Computed values

When RbNaCaH4 (I4mm, No. 107) is calculated with OFR2, the hole mass (harmonic mean over directions) is 2.050 m_e.